Simulation summary

Ti substituting for Ni at the Σ9 (221)[1-10] symmetric tilt grain boundary in CsCl-type NiAl, substituting on the most open Ni site, one solute atom per 0.74 nm²
functional: r2SCAN
remark: not checked against measurements
segregation energy from a substitutional site in bulk NiAl (negative if bound): -0.54 eV